Computed values

BiSbSe₃ (Pnma, no. 62) by HSE06@PBE => calculated band gap 1.16 eV
wurtzite SiGe (P63mc), -3.6% uniaxial strain along [0001] by HSE03 => calculated band gap 0.46 eV [experimental value: Si0.5Ge0.5 (alloy, amorphous): optical gap = 1.45 eV (film, hydrogenated a-Si,Ge:H, about 50 at.% Ge, glow discharge, Tauc plot)]